First-principles data

Cl_O in a-InGaZnO4 (cooling rate 270 K/ps) (O site, original bond lengths Ga–O 1.83 Å, Zn–O 2.02 Å, In–O 2.14 and 2.21 Å, EF at the CBM, referenced to ½Cl2 and ½O2) was studied in HSE06 (relaxed in HSE06) (remark: a learned potential made the glass; not checked against measurements; one site in one model; includes a lasting rearrangement of the glass), where its formation energy in charge state -1 equals 3.69 eV.